Calculated properties

- tetragonal Sr2Zn3Al5 in No. 115, -3% (110) biaxial strain: r2SCAN meta-GGA volume per atom 20.2 A^3/atom